DFT results

Crystal & Symmetry & Functional & Remark & Mixing enthalpy with respect to Pmmn Mg₃PdGa and Pmmn Mg₃PdAl [meV atom⁻¹] \\
\hline
ordered Mg₃PdAl₀.₅Ga₀.₅ & Pmm2 & LAK & doubtful: it includes the strain energy of another functional's geometry & 0.330 \\